Computed values

When MgZnO2 (Pmc21) with Hf on 3.12% of the Zn sites (6.6×10²⁰ cm⁻³) (ordered alloy, periodic array of neutral dopants, at the undoped r2SCAN lattice, no spin-orbit coupling) is calculated with TASK on r2SCAN geometries (remark: not checked against measurements), the calculated mean in-gap impurity-band position ⟨EIB⟩ − E_VBM is 3.56 eV, the calculated E_min − E_VBM for the impurity band in the gap is 3.35 eV, the calculated in-gap impurity band maximum above the valence band edge is 3.62 eV, the occupied fraction of the impurity-derived gap states is 100 %, the Hf site-projected character of the impurity band (IB) within the bandgap is 3 % and the proportion of the impurity-induced gap states on the hafnium atom's nearest neighbours is 1 %.
When MgZnO2 (Pmc2₁) with Sb replacing 3.12% of the Zn atoms, a dopant density of 6.6×10²⁰ cm⁻³ (ordered alloy host, neutral dopants in a periodic supercell, lattice fixed at undoped r2SCAN values, Cs site, without spin-orbit coupling) is calculated with DFT-r2SCAN (remark: not checked against measurements; another form is close in energy, and other methods may prefer it), the calculated mean in-gap impurity-band position ⟨EIB⟩ − E_VBM is 1.21 eV, the calculated E_min − E_VBM for the impurity band in the gap is 1.11 eV, the calculated in-gap impurity band maximum above the valence band edge is 1.24 eV, the occupied fraction of the impurity-derived gap states is 100 %, the Sb site-projected character of the impurity band (IB) within the bandgap is 29 % and the proportion of the impurity-induced gap states on the antimony atom's nearest neighbours is 57 %.
When 3.0×10²¹ cm⁻³ O-doped SiC (polytype 4H, P63mc, C-site dopant fraction 6.25%) (neutral periodic dopants at a hexagonal site (4 Si neighbours), undoped r2SCAN lattice, m site symmetry, no spin-orbit) is calculated with HSE06 on r2SCAN geometries (remark: not checked against measurements; the structure may be peculiar to so small a cell; another form is close in energy, and other methods may prefer it), the calculated mean in-gap impurity-band position ⟨EIB⟩ − E_VBM is 1.42 eV, the calculated E_min − E_VBM for the impurity band in the gap is 0.35 eV, the calculated in-gap impurity band maximum above the valence band edge is 1.96 eV, the occupied fraction of the impurity-derived gap states is 100 %, the O site-projected character of the impurity band (IB) within the bandgap is 5 % and the proportion of the impurity-induced gap states on the oxygen atom's nearest neighbours is 45 %.
When Si3Ge:S (P-4m2, [S] = 7.5×10²⁰ cm⁻³, 6.25% of Ge sites) (non-SOC calculation, ordered alloy host at its undoped r2SCAN lattice constants, periodic neutral impurity array) is calculated with HSE06 on r2SCAN geometries (remark: not checked against measurements; its carriers are neither clearly free nor bound), the calculated mean in-gap impurity-band position ⟨EIB⟩ − E_VBM is 0.96 eV, the calculated E_min − E_VBM for the impurity band in the gap is 0.59 eV, the calculated in-gap impurity band maximum above the valence band edge is 1.17 eV, the occupied fraction of the impurity-derived gap states is 97 %, the S site-projected character of the impurity band (IB) within the bandgap is 13 % and the proportion of the impurity-induced gap states on the sulfur atom's nearest neighbours is 34 %.
When Si3Ge:Mg (P-4m2, [Mg] = 7.5×10²⁰ cm⁻³, 2.08% of Si sites) (ordered alloy, charge-neutral dopants repeated periodically, Si_2Ge_2-coordinated site, cell at the pristine-host r2SCAN lattice, site symmetry mm2 (C2v), spin-orbit omitted) is calculated with TASK on r2SCAN geometries (remark: not checked against measurements; its carriers are neither clearly free nor bound; the valence band edge is ill-defined), the calculated mean in-gap impurity-band position ⟨EIB⟩ − E_VBM is 0.08 eV, the calculated E_min − E_VBM for the impurity band in the gap is -0.10 eV, the calculated in-gap impurity band maximum above the valence band edge is 0.29 eV, the occupied fraction of the impurity-derived gap states is 23 %, the Mg site-projected character of the impurity band (IB) within the bandgap is 3 % and the proportion of the impurity-induced gap states on the magnesium atom's nearest neighbours is 31 %.
We ran HSE06 on r2SCAN geometries on In2O3 (Ia-3) with B on 3.12% of the In sites (9.5×10²⁰ cm⁻³) (periodic array of neutral dopants, site beside 6 O, at the undoped r2SCAN lattice, site symmetry 1, no spin-orbit coupling) (remark: not checked against measurements; another form is close in energy, and other methods may prefer it) and found that its calculated mean in-gap impurity-band position ⟨EIB⟩ − E_VBM is 0.18 eV, its calculated E_min − E_VBM for the impurity band in the gap is 0.11 eV, its calculated in-gap impurity band maximum above the valence band edge is 0.26 eV, its occupied fraction of the impurity-derived gap states is 100 %, its B site-projected character of the impurity band (IB) within the bandgap is 0.0 % and its proportion of the impurity-induced gap states on the boron atom's nearest neighbours is 52 %.
We ran DFT-r2SCAN on In2O3 (Ia-3) doped with phosphorus to 9.5×10²⁰ cm⁻³ (3.12% of the indium sites) (r2SCAN cell dimensions of the dopant-free crystal, periodic neutral dopants on 6-coordinate sites with O ligands, local point group 2, spin-orbit effects excluded) (remark: not checked against measurements) and found that its calculated mean in-gap impurity-band position ⟨EIB⟩ − E_VBM is 0.17 eV, its calculated E_min − E_VBM for the impurity band in the gap is 0.02 eV, its calculated in-gap impurity band maximum above the valence band edge is 0.34 eV, its occupied fraction of the impurity-derived gap states is 100 %, its P site-projected character of the impurity band (IB) within the bandgap is 0.0 % and its proportion of the impurity-induced gap states on the phosphorus atom's nearest neighbours is 35 %.
When InGaZnO4 (R3m) with P on 11.1% of the In sites (1.4×10²¹ cm⁻³) (crystal with Ga and Zn in separate layers, periodic array of neutral dopants, at the undoped r2SCAN lattice, site symmetry m, no spin-orbit coupling) is calculated with DFT-r2SCAN (remark: not checked against measurements; another form is close in energy, and other methods may prefer it), the calculated mean in-gap impurity-band position ⟨EIB⟩ − E_VBM is 1.12 eV, the calculated E_min − E_VBM for the impurity band in the gap is 0.83 eV, the calculated in-gap impurity band maximum above the valence band edge is 1.18 eV, the occupied fraction of the impurity-derived gap states is 100 %, the P site-projected character of the impurity band (IB) within the bandgap is 32 % and the proportion of the impurity-induced gap states on the phosphorus atom's nearest neighbours is 51 %.
When monoclinic β-Ga2O3 (C2/m) with 4.17% of the Ga atoms replaced by Bi (1.6×10²¹ cm⁻³) (periodic supercell, dopant charge state q = 0, site next to 6 O, undoped r2SCAN cell parameters, site point group m, SOC not included) is calculated with HSE06 on r2SCAN geometries (remark: not checked against measurements), the calculated mean in-gap impurity-band position ⟨EIB⟩ − E_VBM is 1.66 eV, the calculated E_min − E_VBM for the impurity band in the gap is 1.43 eV, the calculated in-gap impurity band maximum above the valence band edge is 1.72 eV, the occupied fraction of the impurity-derived gap states is 100 %, the Bi site-projected character of the impurity band (IB) within the bandgap is 30 % and the proportion of the impurity-induced gap states on the bismuth atom's nearest neighbours is 58 %.
We ran DFT-r2SCAN on β-Ga2O3 (C2/m) with P on 4.17% of the Ga sites (1.6×10²¹ cm⁻³) (periodic array of neutral dopants, site beside 4 O, at the undoped r2SCAN lattice, site symmetry m, no spin-orbit coupling) (remark: not checked against measurements; another form is close in energy, and other methods may prefer it) and found that its calculated mean in-gap impurity-band position ⟨EIB⟩ − E_VBM is 2.42 eV, its calculated E_min − E_VBM for the impurity band in the gap is 2.08 eV, its calculated in-gap impurity band maximum above the valence band edge is 2.50 eV, its occupied fraction of the impurity-derived gap states is 100 %, its P site-projected character of the impurity band (IB) within the bandgap is 33 % and its proportion of the impurity-induced gap states on the phosphorus atom's nearest neighbours is 44 %.
We ran TASK on r2SCAN geometries on O-doped Si (Fd-3m, 3.9×10²⁰ cm⁻³, 0.781 at.% substitutional O) (neutral dopant superlattice, r2SCAN cell parameters of the undoped host, mm2 (C2v) symmetry at the dopant, SOC excluded) (remark: not checked against measurements) and found that its calculated mean in-gap impurity-band position ⟨EIB⟩ − E_VBM is 0.73 eV, its calculated E_min − E_VBM for the impurity band in the gap is 0.62 eV, its calculated in-gap impurity band maximum above the valence band edge is 0.94 eV, its occupied fraction of the impurity-derived gap states is 0.0 %, its O site-projected character of the impurity band (IB) within the bandgap is 2 % and its proportion of the impurity-induced gap states on the oxygen atom's nearest neighbours is 48 %.
When 2H-MoSe2 (P63/mmc) with C on 2.08% of the Se sites (6.7×10²⁰ cm⁻³) (bulk layered crystal, periodic array of neutral dopants, at the undoped r2SCAN+rVV10 lattice, no spin-orbit coupling) is calculated with r2SCAN on r2SCAN+rVV10 geometries (remark: not checked against measurements), the calculated mean in-gap impurity-band position ⟨EIB⟩ − E_VBM is 0.76 eV, the calculated E_min − E_VBM for the impurity band in the gap is 0.73 eV, the calculated in-gap impurity band maximum above the valence band edge is 0.81 eV, the occupied fraction of the impurity-derived gap states is 0.0 %, the C site-projected character of the impurity band (IB) within the bandgap is 15 % and the proportion of the impurity-induced gap states on the carbon atom's nearest neighbours is 11 %.